Q: What does ωB97X-D3(BJ) give for the gas-phase protolysis SiF4 + CH3OH → SiF3OCH3 + HF?
A: The reacting Si-F bond length in reactant 1 is 1.57 Å, the Mayer bond order of the reacting Si-F bond in the first reactant is 1.20, the Hirshfeld charge of Si in the first reactant is 0.69 e, the separation between the H and O atoms of the second reactant's reacting bond is 0.96 Å and the H-O Mayer BO (reacting bond, reactant 2) is 0.98.

Task: estimate the PBE0-D3(BJ) result for gaseous SiF.
Answer: Si-L bond length (L bound through F) 1.612 Å, q$_{IAO}$ of the central Si 0.53 e and net Bader charge on the Si center 0.88 e

Q: What does ωB97X-D3(BJ) give for the reactant complex (RC) for the ligand-exchange reaction NbF$_{5}$ + SiH$_{2}$Cl$_{2}$ → NbHF$_{4}$ + SiHCl$_{2}$F in the gas phase (spin singlet)?
A: The r(Si–F) for the bond made in the reaction is 2.81 Å and the Si–F Mayer BO (bond made in the reaction) is 0.04.

Task: estimate the ωB97X-D3(BJ) result for gaseous SiF3(OPh) (name: trifluoro(phenoxy)silane).
Answer: r(Si-F) (center to ligand) 1.576 Å, r(Si-O) 1.607 Å, narrowest F–Si–F angle 107 °, largest angle subtended at Si by two F atoms 109 °, smallest F–Si–O bond angle 108 ° and widest F–Si–O angle 112 °

Task: estimate the B3LYP-D4/C-PCM result for the second intermediate in the aqueous cleavage of the Si-F bond of Si(OSiH3)3-F (a cluster model of fluorinated SiO2) by water (helped by H3PO4) (3 further explicit waters, etchant at 1 mol/L, associative path; at this point: adduct) (remark: a structure keeps a stray imaginary mode).
Answer: Si-F bond distance (bond to the leaving group) 1.751 Å

Q: What does B3LYP-D4/C-PCM give for the first transition state in the aqueous cleavage of the Si-F bond of SiH(SiH3)2-F (a cluster model of silicon after a halogen's etch) by OH⁻ (3 further explicit waters, etchant at 1 mol/L, associative path; at this point: Si-O forms and 2 H transfers)?
A: The Si-F bond distance (bond to the leaving group) is 1.679 Å, the imaginary frequency magnitude is 723 1/cm, the internuclear distance of the nascent Si–O bond is 2.505 Å and the attack angle relative to the bond to the leaving group is 176 °.

Q: What does ωB97X-D3(BJ) give for the pre-reaction complex of the gas-phase ligand exchange TaF$_{5}$ + SiH$_{3}$N(CH$_{3}$)$_{2}$ → Ta(N(CH$_{3}$)$_{2}$)F$_{4}$ + SiH$_{3}$F (spin singlet)?
A: The r(Si–F) for the bond made in the reaction is 2.76 Å and the Si–F Mayer BO (bond made in the reaction) is 0.05.

Task: estimate the ωB97X-D3(BJ) result for the reactant complex of the gas-phase reaction MoF6 + cyclo[NHSiH2NHSiH2] → Mo(NHSiH2NHSiH2F)F5 (singlet; second reactant: a molecular model of a silazane ring of two Si; surface modeled: silicon nitride).
Answer: r(Si–F) for the bond made in the reaction 2.86 Å and Si–F Mayer BO (bond made in the reaction) 0.02